trigonal GeAsH (space group #156); r2SCAN+rVV10; E_form: 0.07 eV/atom
orthorhombic LiLa4AuO8 (space group #65); r²SCAN; E_form: -2.98 eV/atom
RuPt3 (space group Pm-3m); r²SCAN; E_form: 0.03 eV/atom
triclinic (CHNCl2)(Cl2) (space group #2); r2SCAN+D4; E_form: -0.17 eV/atom
monoclinic Rb2Cd5In3O10 (space group #6); r²SCAN; E_form: -1.45 eV/atom
orthorhombic Y2In3N5 (space group #63); r²SCAN; E_form: -0.74 eV/atom
orthorhombic AlCrVO4 (space group #74); r2SCAN+U; E_form: -2.68 eV/atom
PrMg5Pt2 (space group Immm); r²SCAN; E_form: -0.66 eV/atom
Ag2HgGeTe4 (space group I-4); r²SCAN; E_form: -0.13 eV/atom
MnCrSi2N4 (space group P21); r2SCAN+rVV10; E_form: -0.98 eV/atom
tetragonal BaICl (space group #129); r2SCAN+rVV10; E_form: -2.61 eV/atom
Mn3Ru3BAs2 (space group P-62m); r²SCAN; E_form: -0.39 eV/atom